Calculated properties

compound	space group	system	method	remark	magnetic moment [μB per atom]
orthorhombic KNaNiF4	Fmm2	under biaxial strain of +2% in the (110) plane	PW91	-	0.00
KCrF3	Pm-3m	at 2 GPa	PBEsol	-	0.80
rhombohedral RhCo	R-3m	under biaxial strain of +2.4% in the (11-20) plane	PW91	-	1.16
Ba3Cr4O9	R-3	-	r²SCAN	-	0.00
orthorhombic Ba3Fe2TiO8	Ama2	-	PBE+U	-	0.00
tetragonal Co2AgAl2	I4/mmm	-	LAK	-	0.59
monoclinic Ta2CrC3	C2/m	-	PBE	-	0.35
NaCl-type SmO	-	at p = 12 GPa	PBE	-	2.90
VCrN2	P4/mmm	-	PBEsol	doubtful	0.40
zinc blende VN	F-43m	-	LDA (VWN)	-	0.00
cubic FePtMn2	F-43m	-	WC	-	1.94
Na2CoMo2O8	P-1	-	PBE+U	-	0.00